First-principles data

1. Sr₂MnZnSb₂F₂ [No. 115]: HSE06 theoretical minimum direct band gap 1.77 eV
2. NaSH·H₂O [No. 9]: HSE06 theoretical minimum direct band gap 4.80 eV
3. Zn₅Sb₂Br₄ [No. 5]: HSE06 theoretical minimum direct band gap 1.99 eV
4. LiBaH₃ [No. 221]: HSE06 theoretical minimum direct band gap 3.65 eV